First-principles data

formula  symmetry  functional  result
CaZnCoF₆  P-31c  r2SCAN+U  rms displacement at 298 K (F, c) 0.122 Å; rms displacement at 298 K (F, perpendicular to c) 0.110 Å
LaTiSbO₆  P312  DFT-r2SCAN  isochoric specific heat at 298 K 0.420 J/(g K)